Calculations on a Si atom (in Cl3Si; bonded to 3 Cl, and to O of the surface) of reacted SiCl4 (split into Cl3Si (on O) and Cl (on Si)) on amorphous SiO2 with 4.1 Si-CH3 per nm² (coverage 0.69 per nm²) with r2SCAN on r2SCAN+rVV10 geometries (remark: one small patch, and a learned potential made the glass; other products may be lower) yield a Bader charge of Si (ground state) of 3.01 e, a Bader charge of Si (with the core hole, counting its charge) of 2.68 e and an adsorbate's gain of Bader electrons with the core hole (which overstates the charge transfer) of 0.24.